crystal & system & method & remark & reaction energy without zero-point or thermal corrections [eV] & reaction free energy ΔG(T = 200 °C, pi = 1 bar for each gas) [eV] & reaction free energy ΔG(T = 300 °C, pi = 1 bar for each gas) [eV] & reaction free energy ΔG(T = 400 °C, pi = 1 bar for each gas) [eV] \\
\hline
reaction 3 TiSi(s) + SiH3CH3(g) → 2 TiSi2(s) + TiC(s) + 3 H2(g) & - & optB88-vdW//rev-vdW-DF2 & not checked against measurements & 0.23 & -1.08 & -1.27 & -1.48 \\
reaction 2 WOF4(g) + B2H6(g) → W(s) + WO2F2(g) + 2 BF3(g) + 3 H2(g) & - & optB88-vdW//rev-vdW-DF2 & this method missed its lab check, putting depositions too far uphill & -2.66 & -4.70 & -5.07 & -5.43 \\
reaction Rh(Me-amd)(CO)2(g) → Rh(s) + CH3NC(CH3)NCH2(g) + 2 CO(g) + 1/2 H2(g) & Me-amd: N,N'-dimethylacetamidinate & r2SCAN+rVV10//rev-vdW-DF2 & this method missed its lab check, putting depositions too far uphill & 2.68 & 0.76 & 0.41 & 0.07 \\
the reaction TiCpCl3(g) + 3 SiH4(g) → TiSi2(s) + CpH(g) + SiCl2(g) + 5 H2(g) + HCl(g) & - & rev-vdW-DF2 & this method missed its lab check, putting depositions too far uphill & 2.58 & 0.12 & -0.35 & -0.83 \\